Q: What does MACE-MPA-0 (machine-learned potential) give for a neutral O vacancy in La2O (P4/mmm) (24-atom cell, La-rich)?
A: The formation enthalpy is 0.6 eV.